First-principles data

According to DFT (PBE), rhombohedral InGaPSb (space group R3m) has a density of states within about 0.2 eV of the Fermi level of 0.153 states/eV per atom and a mean Fermi velocity of 3.628 10⁵ m/s.

At the DFT (PBEsol) level, the (11-20) surface of L11 PtCu (space group R-3m) (5.4 Å film) (remark: doubtful) shows a density of states within about 0.2 eV of the Fermi level of 0.679 states/eV per atom.

According to DFT (PBEsol), Cd2SSe (space group R-3m) has a density of states within about 0.2 eV of the Fermi level of 0.231 states/eV per atom and a mean Fermi velocity of 3.189 10⁵ m/s.

According to DFT (PBE), the (100) surface of Hf4CN (space group Cmmm) (7.6 Å film) has a density of states within about 0.2 eV of the Fermi level of 0.836 states/eV per atom.

According to DFT (r2SCAN), a (110) film of LiPd2Sn (with a thickness of about 9 Å) (remark: doubtful) has a density of states within about 0.2 eV of the Fermi level of 0.315 states/eV per atom.

At the DFT (PBE) level, a sheet of monoclinic TiMoS4 (space group Cm) (2-layer slab) shows a density of states within about 0.2 eV of the Fermi level of 0.539 states/eV per atom.

According to DFT (PBE), a (010) film of ZrSi (about 10 Å thick) (remark: doubtful) has a density of states within about 0.2 eV of the Fermi level of 0.378 states/eV per atom.

At the DFT (PBE) level, the (010) surface of IrNiSi2 (space group Pmc21) (17.9 Å film) (remark: doubtful: the k-mesh, or the interpolation on it, may be too coarse) shows a density of states within about 0.2 eV of the Fermi level of 0.325 states/eV per atom.

According to DFT (PBE), the (10-10) face of NiAs-type vanadium phosphide (space group P63/mmc) (d_slab = 10.7 Å) has a density of states within about 0.2 eV of the Fermi level of 0.887 states/eV per atom.

According to DFT (r2SCAN), the (1 1 0) face of tetragonal RuNiAl2 (space group P4/mmm) (d_slab = 4.2 Å) (remark: doubtful) has a density of states within about 0.2 eV of the Fermi level of 0.637 states/eV per atom.

According to DFT (PBEsol), a (001) film of PtAs2 (platinum diarsenide) (approx. thickness 11 Å, P instead of the outermost As) has a density of states within about 0.2 eV of the Fermi level of 0.447 states/eV per atom.

According to DFT (PBEsol), Pt2GeSi (space group Pmma) has a density of states within about 0.2 eV of the Fermi level of 0.183 states/eV per atom.

At the DFT (PBEsol) level, the (0 0 1) face of tetragonal dimanganese arsenide (space group P4/nmm) (d_slab = 12.6 Å) shows a density of states within about 0.2 eV of the Fermi level of 1.058 states/eV per atom, a spin polarisation near the Fermi level of -40.65 % and a largest spin moment on one atom of 3.383 μB.

At the DFT (PBEsol) level, the (0001) surface of CoCu2 (space group P-3m1) (12.7 Å film) shows a density of states within about 0.2 eV of the Fermi level of 0.904 states/eV per atom, a spin polarisation near the Fermi level of -60.85 % and a largest spin moment on one atom of 1.610 μB.

According to DFT (PBE), the (1 1 0) face of tetragonal AuIn (space group P4/mmm) (d_slab = 13.4 Å) has a density of states within about 0.2 eV of the Fermi level of 0.353 states/eV per atom.

According to DFT (r2SCAN), the (11-20) face of trigonal HfTiTaN3 (space group P3m1) (d_slab = 7.7 Å) has a density of states within about 0.2 eV of the Fermi level of 0.473 states/eV per atom.